Crystal  Space group  Case  Functional  Remark  Result
β-Si<sub>3</sub>N<sub>4</sub>  -  Ta<sub>i</sub> defect, charge -2, spin 1/2, about C1 symmetry, nucleus: N with 3 Si at 1.70 to 1.82 Å, 3.25 Å from the atom with the most spin  DD-PBE0 on HSE06 geometries  a lower, rearranged state exists  ¹⁴N Fermi contact hyperfine constant 4.75 MHz; b(¹⁴N) in A∥ = a + 2b 0.83 MHz; ¹⁴N nuclear quadrupole coupling constant -2.08 MHz; Voronoi spin population of the atom 0.026 electrons
wurtzite GaN  P63mc  N on Ga's site, charge +3, spin 1/2, about Cs symmetry, nucleus: N with 3 N at 1.30 to 1.39 Å, part of the defect, 2.92 Å from the atom with the most spin  r2SCAN on HSE06 geometries  in a test radical the isotropic part was over 25% off the all-electron value  ¹⁴N Fermi contact hyperfine constant 2.13 MHz; b(¹⁴N) in A∥ = a + 2b 0.68 MHz
AlN  -  Vac<sub>N</sub>–Vac<sub>Al</sub> complex, charge +1, spin 1/2, about C1 symmetry, nucleus: N with 3 Al at 1.79 to 1.82 Å, 3.4 Å from the atom with the most spin  DD-PBE0 on HSE06 geometries  -  ¹⁴N Fermi contact hyperfine constant 4.32 MHz; b(¹⁴N) in A∥ = a + 2b 2.61 MHz; Voronoi spin population of the atom 0.049 electrons